Calculated properties

With rev-vdW-DF2, we obtain for Mo(N(CH3)2)4 adsorbed on Mo(110) precovered with 9.1 NH per nm² (lateral cell area: 1.75 nm²) (remark: the layer rearranges into a higher form than its reference, and a lower one may exist) a minimum Mo-Mo bond length between adsorbate and surface of 2.77 Å, a shortest N–Mo bond length between adsorbate and surface of 2.23 Å, a longest molybdenum-nitrogen bond length in the adsorbate of 2.11 Å and a longest carbon-nitrogen bond length in the adsorbate of 1.48 Å.